Compound & Case & Method & Remark & Result \\
\hline
charge-compensated Lu-doped tetragonal Hf$_{0.5}$Zr$_{0.5}$O$_{2}$ (P42/nmc) with Lu on 6.25% of cation sites and vacancies on 1.56% of O sites & -2% biaxial strain relative to the polar phase's (001) plane, lowest-energy orientation for this phase, one Hf$_{15}$Zr$_{15}$Lu$_{2}$O$_{63}$ SQS cell & r2SCAN+rVV10 & - & mean Bader charge on Lu atoms 2.23 e; mean Bader charge on Hf atoms 2.73 e; mean Bader charge on Zr atoms 2.70 e; mean Bader charge on O atoms -1.36 e \\
monoclinic ZrO$_{2}$, space group P21/c, doped with lutetium (6.25% of cation sites) and containing 1.56% compensating oxygen vacancies & 0% biaxial strain relative to the polar phase's (001) plane, lowest-energy orientation for this phase, one Zr$_{30}$Lu$_{2}$O$_{63}$ SQS cell & r2SCAN+rVV10 & - & mean Bader charge on Lu atoms 2.20 e; mean Bader charge on Zr atoms 2.68 e; mean Bader charge on O atoms -1.34 e \\
lutetium and niobium co-doped o-HfO$_{2}$ (Pbcn), dopant contents 6.25% Lu and 6.25% Nb of cation sites & zero stress, one Hf$_{28}$Lu$_{2}$Nb$_{2}$O$_{64}$ special quasirandom structure (SQS) & r2SCAN+rVV10 & - & mean Bader charge on Lu atoms 2.23 e; mean Bader charge on Hf atoms 2.74 e; mean Bader charge on Nb atoms 2.90 e; mean Bader charge on O atoms -1.36 e \\
tetragonal (P42/nmc) HfO2 with Lu on 18.8% of the cation sites and compensating vacancies on 4.69% of the O sites & stress-free, one quasi-random Hf26Lu6O61 cell & r2SCAN+rVV10 & the tetragonal cell is distorted, and is tetragonal only on average; nearer to cubic than to tetragonal & mean Bader charge on Lu atoms 2.23 e; mean Bader charge on Hf atoms 2.73 e; mean Bader charge on O atoms -1.38 e \\
tetragonal (P42/nmc) HfO2 with Lu on 12.5% of the cation sites and Ta on 12.5% of the cation sites & stress-free, one quasi-random Hf24Lu4Ta4O64 cell & r2SCAN+rVV10 & - & mean Bader charge on Lu atoms 2.24 e; mean Bader charge on Hf atoms 2.74 e; mean Bader charge on Ta atoms 3.01 e; mean Bader charge on O atoms -1.36 e \\
lutetium and tantalum co-doped o-Hf$_{0.5}$Zr$_{0.5}$O$_{2}$ (Pbcn), dopant contents 6.25% Lu and 6.25% Ta of cation sites & zero stress, one Hf$_{14}$Zr$_{14}$Lu$_{2}$Ta$_{2}$O$_{64}$ special quasirandom structure (SQS) & r2SCAN+rVV10 & - & mean Bader charge on Lu atoms 2.23 e; mean Bader charge on Hf atoms 2.73 e; mean Bader charge on Zr atoms 2.70 e; mean Bader charge on Ta atoms 3.05 e; mean Bader charge on O atoms -1.35 e \\
lutetium and tantalum co-doped ZrO$_{2}$, antipolar orthorhombic phase (Pbca), at 3.12% and 3.12% of cation sites, respectively & zero stress, one Zr$_{30}$LuTaO$_{64}$ special quasirandom structure (SQS) & r2SCAN+rVV10 & - & mean Bader charge on Lu atoms 2.22 e; mean Bader charge on Zr atoms 2.69 e; mean Bader charge on Ta atoms 3.04 e; mean Bader charge on O atoms -1.34 e \\
polar orthorhombic (Pca21) Hf0.5Zr0.5O2 with Lu on 12.5% of the cation sites and compensating vacancies on 3.12% of the O sites & stress-free, one quasi-random Hf14Zr14Lu4O62 cell & r2SCAN+rVV10 & - & mean Bader charge on Lu atoms 2.22 e; mean Bader charge on Hf atoms 2.72 e; mean Bader charge on Zr atoms 2.68 e; mean Bader charge on O atoms -1.36 e \\
Lu-doped antipolar orthorhombic Pbca ZrO$_{2}$ with 6.25% Lu on the cation sites and 1.56% charge-compensating O vacancies on the O sites & zero stress, one Zr$_{30}$Lu$_{2}$O$_{63}$ special quasirandom structure (SQS) & r2SCAN+rVV10 & - & mean Bader charge on Lu atoms 2.20 e; mean Bader charge on Zr atoms 2.69 e; mean Bader charge on O atoms -1.35 e \\
monoclinic Hf$_{0.5}$Zr$_{0.5}$O$_{2}$, space group P21/c, doped with lutetium (18.8% of cation sites) and containing 4.69% compensating oxygen vacancies & zero stress, one Hf$_{13}$Zr$_{13}$Lu$_{6}$O$_{61}$ special quasirandom structure (SQS) & r2SCAN+rVV10 & the monoclinic phase is strongly distorted & mean Bader charge on Lu atoms 2.21 e; mean Bader charge on Hf atoms 2.71 e; mean Bader charge on Zr atoms 2.67 e; mean Bader charge on O atoms -1.36 e \\